Calculated properties

| crystal | space group | case | theory | remark | result |
|---|---|---|---|---|---|
| tetragonal TiPbO$_3$ | - | vanadium substitutional on Ti, dopant: V, 8.33% | PBEsol | doubtful: it relaxed to a cell whose proportions differ from the given one's by over 8% | net spin magnetic moment per cell 1 μ_B; largest local spin magnetic moment μ$_{spin}$ 0.620 μ_B |
| glaserite-type Mo$_2$NaCs$_3$O$_8$ | - | - | DD-RSH-CAM | - | calculated widest gap in the density of states around E$_F$ 8.341 eV; calculated ε(lowest unoccupied) − ε(highest occupied) 8.341 eV |
| La2Rh3Au | R-3m | neutral Rh-on-La antisite, 24-atom cell, from the pure elements | r²SCAN | - | defect formation enthalpy ΔH$_f$ 2.0 eV |
| SnAg$_2$Se$_3$(010) surface | Fdd2 | 19.2 Å thick layer | MS0 | doubtful: it includes the strain energy of another functional's geometry | specific surface energy 0.3 J/m^2 |
| Pd$_2$Mg(001) surface | Pnma | 12.2 Å thick layer | PET-OMAD-S (machine-learned potential) | - | specific surface energy 1.5 J/m^2 |
| Pd$_4$TaMg$_3$(110) surface | P4/mmm | 8.3 Å thick layer | MACE-MPA-0 (machine-learned potential) | - | specific surface energy 1.3 J/m^2 |
| Pt$_4$Rh$_4$Mo | I4/mmm | - | HSE06 | doubtful: it includes the strain energy of another functional's geometry | E$_f$ -0.2 eV atom⁻¹ |
| Pb$_3$Li$_8$ | C2/m | - | HSE06 | - | calculated band-gap energy 0.0 eV |
| AlFe$_5$V$_4$(101) surface | P4/mmm | 11.1 Å thick layer | PBEsol | doubtful | net spin moment 0.1 μB/atom |
| MgTi5 | P-6m2 | - | HSE06 | - | average DOS within approximately ±0.4 eV of the Fermi level 0.659 states/eV per atom |
| ScTiSi | - | (001) film, about 7 Å thick (on the ordered crystal's own axes) | HSE06 | - | work function φ 3.1 eV |
| SnZr$_2$ | - | (100) slab, thickness ~8 Å, Pb replacing the outermost Sn atoms | WC | - | work function φ 3.8 eV |
| Sc$_4$SbP$_2$S | Cmmm | - | HSE06 | - | volume per atom 20 Å³ per atom |
| Hf2IrNi3Si4 | P-4m2 | Zr substituting for Hf, 1 in 8 | HSEsol | - | average DOS within approximately ±0.4 eV of the Fermi level 0.231 states/eV per atom |
| BiSr$_5$As$_2$ | Fmmm | Ge substitutional on As, 1-in-8 replacement | MACE-MPA-0 (machine-learned potential) | - | energy of substitution 1.6 eV |
| CrV$_3$Zr$_2$ | R$\bar{3}$m | - | vdW-DF2 | - | average DOS within approximately ±0.4 eV of the Fermi level 1.380 states/eV per atom |
| AlRuCrHf | F$\bar{4}$3m | - | mBEEF | - | net spin moment 0.8 μB/atom |
| InAgLa$_4$(110) surface | P4/mmm | 5.5 Å thick layer | r²SCAN | - | nearest-neighbor distance averaged over all atoms 3.186 Å; slab thickness between the outermost nuclei 3.302 Å; separation of the closest pair of atoms 3.079 Å |
| Hf$_5$Si$_3$ | P6$_3$/mcm | - | HSE06 | - | average DOS within approximately ±0.4 eV of the Fermi level 0.359 states/eV per atom |
| cristobalite-type GeO$_2$(100) surface | P4$_1$2$_1$2 | 7.5 Å thick layer | HSE06 | - | EA 4.0 eV |
| Hf3C2Si | P63/mmc | Mo substituting for Hf (3-fold site), 1 in 18 | PBEsol | - | energy of substitution 1.4 eV |
| Pd$_3$Rh$_2$ | - | (0001) slab, ~11 Å thick ({111} of the parent cubic lattice), outermost Rh replaced by Co | r²SCAN | - | work function φ 5.0 eV |
| Ir$_7$Si | Fm$\bar{3}$m | - | HSEsol | - | average DOS within approximately ±0.4 eV of the Fermi level 0.521 states/eV per atom |
| GaNi$_7$As$_2$ | I4/mmm | Al substitutional on As, 1-in-10 replacement | MACE-MPA-0 (machine-learned potential) | - | energy of substitution 0.2 eV |
| Ga$_3$In$_5$P$_4$As$_4$ | Cm | - | r²SCAN | - | lattice constant a 27.11 Å; length of lattice vector b 4.132 Å; unit-cell parameter c 7.152 Å |
| rock salt CrN | - | Ga substitutional on Cr, 1-in-16 replacement | MS1 | not the ground state; doubtful | net spin magnetic moment per cell 43.05 μ_B |
| KNO$_2$(010) surface | P2$_1$/c | 9.5 Å thick layer | PBEsol | - | ionization energy 5.1 eV |
| perovskite FeCaO$_3$(100) surface | Pnma | 7.9 Å thick layer | HSE06 | - | largest local spin magnetic moment μ$_{spin}$ 3.533 μ_B |
| Ca9Te2SeC9 | P-62m | - | PBEsol | - | threshold energy for strong absorption (10 per micrometer) 1.911 eV; optical reflectance for 589 nm light 32.29 %; n at 589 nm 3.286; extinction coefficient k at 589 nm 1.020; n at 193 nm 1.927; extinction coefficient k at 193 nm 1.650 |
| Sc2CoSiGe | C2/m | Zr substituting for Sc (6-fold site), 1 in 12 | r²SCAN | - | lattice constant a 9.906 Å; length of lattice vector b 3.943 Å; unit-cell parameter c 9.536 Å; ⟨d$_{NN}$⟩ (dopant site, 6-fold coordination) 2.832 Å; relative change in volume per atom -0.134 % |
| MgGa5 | R32 | neutral Mg vacancy, 24-atom cell | LDA | - | average DOS within approximately ±0.4 eV of the Fermi level 0.372 states/eV per atom |
| W3MoC2 | P2/m | neutral C vacancy (site 2 of 4), 36-atom cell | r²SCAN+SOC | - | average DOS within approximately ±0.4 eV of the Fermi level 0.476 states/eV per atom |